Computed values

Al(Me-amd)Cl₂* → AlCl₂* + Me-amd* on Al/Co-terminated CoAl(110), Me-amd: N,N'-dimethylacetamidinate; r2SCAN+rVV10//rev-vdW-DF2 (remark: the same calculation in rev-vdW-DF2 missed its lab check; the slab's lower magnetic state isn't used); forward barrier E$_{a}$,fwd, referenced to the adsorbed reactant: 0.30 eV; transition-state energy referenced to the vapor-phase reactant: -2.05 eV
dissociative electron ionisation of an isolated GeClI molecule into GeI⁺, atomic chlorine and 2 outgoing electrons; B2GP-PLYP-D3(BJ)//ωB97X-D3(BJ) (remark: not checked against measurements); thermochemical reaction threshold ΔE(0 K): 11.06 eV
hexagonal Ti$_{3}$Rh$_{2}$In$_{3}$ in P-62m, hexagonal, geometry optimized at the r²SCAN level; r2SCAN + Boltzmann transport with a constant mean free path (remark: this method missed its lab check; a component's sign depends on the scattering that is assumed; so anisotropic that a polycrystal's value can lie far from the mean); ordinary Hall effect (OHE) coefficient in a weak a-axis magnetic field at 295 K (negative for electrons): -2.04 ×10⁻¹⁰ m³/C; R$_{H}$ (ordinary, B → 0, B ∥ c, T = 295 K, negative if electron-like): -25.4 ×10⁻¹⁰ m³/C; ordinary Hall coefficient R$_{0}$ in the weak-field limit at 295 K, averaged over directions (negative for electron-like carriers): -9.84 ×10⁻¹⁰ m³/C
bare amorphous InGaZnO4, C atom (bonded to O and Co) of intact adsorbed CoCp(CO)2, coverage 0.86 per nm²; PBEsol ΔSCF on r2SCAN+rVV10 geometries (remark: its lab check passed, but had no case like this; one small patch, and a learned potential made the glass; a bond of the surface opens; less sure, as electrons probably drifted into a level that the hole pulls down); E$_{B}$(C 1s) (adsorbate-free surface E$_{vac}$ = 0, calibrated to one experimental line): 292.81 eV
bare (0001)-oriented ruthenium surface, ordered monolayer of the thiol C11H22S (R-SH → RS* + ½ H2, R = undec-10-enyl); BEEF-vdW on rev-vdW-DF2 geometries (remark: not checked against measurements; a small difference, which magnifies errors); incremental reaction energy per added molecule (3.97 → 4.54 nm⁻², negative if exothermic): -2.5 eV; incremental reaction energy per added molecule (4.54 → 5.29 nm⁻², negative if exothermic): -3.4 eV
gaseous IrCl3(NH2)⁻, triplet, anion of: amidotrichloroiridium; ωB97X-D3(BJ) (remark: a ground state's spin is unsure); ZPVE: 0.808 eV; lowest harmonic frequency: 61 cm-1; highest harmonic frequency: 3683 cm-1
Sn_W–V_S complex in free-standing monolayer 2H-WS$_{2}$; dielectric-dependent range-separated hybrid r2SCAN; highest stable charge state: 1 e; lowest accessible stable charge state q: -2 e
CH$_{3}$C(CH)OH(a) → CH$_{3}$C(CH)O(a) + H(a) on NiSi(111)-Ni/Si; optB88-vdW//rev-vdW-DF2 (remark: the same calculation in rev-vdW-DF2 missed its lab check); forward barrier E$_{a}$,fwd, referenced to the adsorbed reactant: 0.69 eV
Ge adatom on Ir(111); transition-state theory on r2SCAN+rVV10 (remark: this method missed its lab check on barriers); hopping rate per path in the easiest direction at 25 °C: 7.7e+08 s⁻¹; hopping rate per path in the easiest direction at 100 °C: 3.9e+09 s⁻¹; hopping rate per path in the easiest direction at 250 °C: 2.5e+10 s⁻¹; hopping rate per path in the easiest direction at 400 °C: 6.8e+10 s⁻¹
wurtzite-phase AlN (0001) layer between two grounded Si-terminated CoSi$_{2}$ (001) contacts, 8 cation layers thick, fluorite-structure CoSi$_{2}$ strained to match the film, single domain with abrupt interfaces; r2SCAN+rVV10 (remark: this method missed its lab check; an electrode reconstructed; includes any change in the interface's bonding); switching-induced shift of the electron injection barrier (P away from minus toward the electrode): -1.18 eV; electron barrier change ΔΦ$_{n}$ upon switching, scaled to the thick-film limit (polarization away from the electrode minus toward it): -1.13 eV; effective screening length λ: -0.037 Å
free pair of neutral technetium and tantalum atoms, lowest-energy electronic solution found, head-on encounter, energy as E$_{CM}$; scalar-relativistic PBE0 (remark: not checked against measurements; lacks spin-orbit coupling, which matters here); apsis of the collision at 1 eV: 1.621 Å; apsis of the collision at 3 eV: 1.579 Å; apsis of the collision at 10 eV: 1.486 Å; apsis of the collision at 30 eV: 1.344 Å; apsis of the collision at 100 eV: 1.139 Å
SiOCH model surface of methylated a-SiO$_{2}$ (2.8 Si-CH$_{3}$/nm², 1.4 OH/nm²), full inhibitor layer of isopropanol (bound by iPrOH + OH* → C3H7O* + H2O), 1.45 nm² periodic slab, molecular surface concentration 0.7 nm⁻²; r2SCAN+rVV10 (remark: another form might fill its gaps; one patch of a glass that a learned potential made; the slab may have a lower form; this layer may not form); slab highest occupied molecular orbital (HOMO) energy, E − E$_{vac}$: -7.24 eV; conduction band minimum of the slab relative to vacuum: -1.34 eV